Computed values

| Formula | Functional | Density of states N(E) averaged over approximately EF ± 0.2 eV [states/eV per atom] |
|---|---|---|
| Bi2Te3-type In2Te3 | r2SCAN | 0.231 |